N12 gives tetragonal YPt2Zn (P4/mmm, No. 123) (remark: without LO-TO splitting) a top optical phonon of 210 cm⁻¹.
DFT-PBEsol predicts that K2AgTlI4 (P2/m) (remark: without LO-TO splitting) has a top optical phonon of 134 cm⁻¹.
DFT (r2SCAN) predicts that trigonal Ba3SSe2 (P-3m1, No. 164) (remark: without LO-TO splitting) has a top optical phonon of 208 cm⁻¹.
DFT (r2SCAN) predicts that tetragonal Hg3SnSeTe3 (P4/mmm, No. 123) (remark: without LO-TO splitting) has a top optical phonon of 139 cm⁻¹.
DFT (r2SCAN) gives orthorhombic VMo (Cmmm, No. 65) (remark: without LO-TO splitting) a top optical phonon of 278 cm⁻¹.
hybrid DFT (HSE06) predicts that trigonal Ta2WSiC4 (P3m1, No. 156) (+1.6% biaxial strain in the (0001) plane) (remark: without LO-TO splitting) has a top optical phonon of 730 cm⁻¹.
PET-OMat-S (machine-learned potential) gives tetragonal Pt5GaP (P4/mmm, No. 123) (on the lattice of Pt5SnP) (remark: without LO-TO splitting) a top optical phonon of 308 cm⁻¹.
PET-OMAD-S (machine-learned potential) gives cubic AuInSn (F-43m, No. 216) (remark: without LO-TO splitting) a top optical phonon of 116 cm⁻¹.
MACE-MPA-0 (machine-learned potential) gives tetragonal ZnMnP (P4/nmm, No. 129) (remark: without LO-TO splitting) a top optical phonon of 306 cm⁻¹.
HISS gives A15 Mo3Sn (Pm-3n, No. 223) (-3% biaxial strain in the (001) plane) (remark: without LO-TO splitting) a top optical phonon of 293 cm⁻¹.
DFT-PBEsol gives FeB-type titanium monosilicide (Pnma, No. 62) (+1.6% biaxial strain in the (100) plane) (remark: without LO-TO splitting) a top optical phonon of 447 cm⁻¹.
DFT (r2SCAN) predicts that rhombohedral In4GaP2Sb3 (R3m, No. 160) (-2% biaxial strain in the (0001) plane) (remark: without LO-TO splitting) has a top optical phonon of 341 cm⁻¹.
DFT-PBEsol predicts that trigonal SrCuO6I (P312, No. 149) (+1.5% uniaxial strain along [1-100]) (remark: without LO-TO splitting) has a top optical phonon of 678 cm⁻¹.
PET-OMAD-S+D3(BJ) (machine-learned potential) gives CsRb2Au3Sb2 (R-3m) (remark: without LO-TO splitting) a top optical phonon of 202 cm⁻¹.
SevenNet-0 (machine-learned potential) predicts that trigonal CsLiPdF6 (P312, No. 149) (remark: without LO-TO splitting) has a top optical phonon of 584 cm⁻¹.
PET-OMat-S+D3(BJ) (machine-learned potential) gives InGa3Te3Se (P3m1) (-1.5% biaxial strain in the (0001) plane) (remark: without LO-TO splitting) a top optical phonon of 282 cm⁻¹.
PET-OMAD-S (machine-learned potential) predicts that PdNiGe (P4/nmm) (-0.75% biaxial strain in the (110) plane) (remark: without LO-TO splitting) has a top optical phonon of 301 cm⁻¹.
PET-OMat-S (machine-learned potential) predicts that tetragonal WMnIrRh (I-4m2, No. 119) (remark: not the ground state; without LO-TO splitting) has a top optical phonon of 227 cm⁻¹.
MACE-MPA-0 (machine-learned potential) predicts that tetragonal ZrTiPd (P4/nmm, No. 129) (-0.8% biaxial strain in the (001) plane) (remark: without LO-TO splitting) has a top optical phonon of 277 cm⁻¹.
DFT-PBEsol gives Ag2GaBS4 (I-4) (remark: without LO-TO splitting) a top optical phonon of 613 cm⁻¹.
DFT-PBEsol gives monoclinic InGa2BPN3 (Cm, No. 8) (remark: without LO-TO splitting) a top optical phonon of 991 cm⁻¹.
DFT (r2SCAN) gives triclinic Nb2MoO8 (P1, No. 1) (+1.6% biaxial strain in the (001) plane) (remark: without LO-TO splitting) a top optical phonon of 957 cm⁻¹.
PET-OMAD-S (machine-learned potential) predicts that orthorhombic Y2Sc2GaN5 (Immm, No. 71) (remark: without LO-TO splitting) has a top optical phonon of 649 cm⁻¹.
hybrid DFT (HSE06) gives tetragonal AgTi4 (I4/mmm, No. 139) (remark: without LO-TO splitting) a top optical phonon of 272 cm⁻¹.